Calculated properties

When FePt4Ni4 (I4/mmm, No. 139) is calculated with vdW-DF2 (remark: doubtful: it includes the strain energy of another functional's geometry), the ΔE_f is 0.03 eV per atom.

When CuIn3Sb2Se2 (P-4m2, No. 115) is calculated with r²SCAN, the ΔE_f is -0.35 eV per atom.

We ran HSE on Nb2MnFeIr2Al2 (P-4m2) (remark: doubtful: the cell isn't fully relaxed) and found that its ΔE_f is -0.47 eV per atom.

We ran GGA-PBEsol on ordered Si0.75Ge0.25C (Cm, No. 8) (ordered Cm structure with 33% unlike-atom pairs) and found that its ΔE_f is -0.11 eV per atom.

We ran GGA-PBEsol on SrRu2GeAs (Fmm2, No. 42) (Fmm2 atomic arrangement) (remark: doubtful: it relaxed to a cell whose proportions differ from the given one's by over 8%) and found that its ΔE_f is -0.59 eV per atom.

When HgZnSn2Sb4 (Aem2, No. 39) is calculated with GAM (remark: doubtful: it includes the strain energy of another functional's geometry), the ΔE_f is 0.08 eV per atom.

We ran WC on PdCoNi2B4 (Pm, No. 6) (remark: doubtful: it includes the strain energy of another functional's geometry) and found that its ΔE_f is -0.20 eV per atom.

When V2WFe (Fm-3m, No. 225) is calculated with HSE, the ΔE_f is 0.22 eV per atom.

When HfSn2PtS8 (C2/m) is calculated with LAK (remark: doubtful: it includes the strain energy of another functional's geometry), the ΔE_f is -0.80 eV per atom.

We ran OFR2 on MoAl5 (P321) (remark: doubtful: it includes the strain energy of another functional's geometry) and found that its ΔE_f is -0.24 eV per atom.

When Mg3SnPb2As3Sb3 (Cm, No. 8) is calculated with HSE, the ΔE_f is -0.22 eV per atom.

We ran PET-OMAD-S (machine-learned potential) on Mg2HgC3N6 (C2/m, No. 12) and found that its ΔE_f is -0.32 eV per atom.

When GeZrO3 (Pm-3m) is calculated with MACE-MPA-0 (machine-learned potential), the ΔE_f is -2.09 eV per atom.

We ran r2SCAN+D3(BJ) on TaW3S4Se4 (Imm2, No. 44) and found that its ΔE_f is -0.87 eV per atom.

When CuHfF6 (R-3, No. 148) is calculated with r²SCAN (remark: doubtful), the ΔE_f is -3.21 eV per atom.

When Ta3VNi2 (Fmm2, No. 42) is calculated with r²SCAN, the ΔE_f is -0.17 eV per atom.